First-principles data

| Formula | Space group | Theory | Noncollinear stabilization energy relative to the most stable collinear configuration [meV per magnetic atom] | Stabilisation energy of non-collinear magnetic order at fixed crystal structure [meV per magnetic atom] | Noncoplanar stabilization energy relative to the most stable coplanar or collinear spin configuration [meV per magnetic atom] | Energy gain of the lowest magnetic state found (collinear or noncollinear) over the trial's own order [meV per magnetic atom] | net magnetization per magnetic atom after relaxation of the spin directions [Bohr magnetons] | Magnetization allowing for noncollinear spins [T] |
|---|---|---|---|---|---|---|---|---|
| tetragonal B2 Fe2 Ga1 | I4<sub>1</sub>/amd | r2SCAN | 0.0 | 0.0 | 0.0 | 0.0 | 1.50 | 0.77 |